According to r²SCAN, Na$_{4}$Y$_{3}$InO$_{8}$ [No. 166] has a per-atom electron population of the occupied O(2p) states of 5.1 and an oxygen 2p band centre (filled states only, valence band top at zero) of -1.07 eV. At the r²SCAN level, SrMoON2 [P21/c] shows a per-atom electron population of the occupied Mo(4d) states of 3.7, a molybdenum 4d band centre (filled states only, valence band top at zero) of -4.27 eV, a per-atom electron population of the occupied O(2p) states of 5.0, an oxygen 2p band centre (filled states only, valence band top at zero) of -3.26 eV, a per-atom electron population of the occupied N(2p) states of 4.1 and a nitrogen 2p band centre (filled states only, valence band top at zero) of -2.73 eV. According to r²SCAN, K$_{2}$Tm(CO$_{3}$)(PO$_{4}$) [No. 11] has a volume per atom of 16.4 Å³/atom. According to HSE06, VIBr$_{3}$ [No. 31] has a calculated min. direct gap of 1.65 eV and a calculated E$_{gap}$ with SO coupling of 1.56 eV.